DFT results

crystal & space group & method & magnetic moment [μB/atom] \\
\hline
lithium barium antimonide LiBaSb & P-62m & HSEsol & 0.0 \\